r²SCAN run on amorphous InGaZnO4, Ga atom (neighbours O at 1.85 and 1.89 Å; H at 1.55 Å; nearest metal Zn at 2.69 Å; 1.55 Å from the defect) at an O vacancy holding one H (charge 0; as H on metal; the missing O was bonded to 1 In, 1 Ga and 1 Zn; nearest metals Ga at 1.6 Å, In at 1.8 Å, Ga at 2.6 Å, Ga at 3.5 Å and Ga at 3.6 Å) (remark: a learned potential made the glass; the structure isn't a minimum in HSE06; this form is never the stable one in HSE06) finished: site-projected s spin magnetisation (PAW sphere) = 0.003 electrons, l = 1 projected spin population in the atom's PAW augmentation sphere = 0.122 electrons, d-projected spin population within the atomic PAW sphere = 0.016 electrons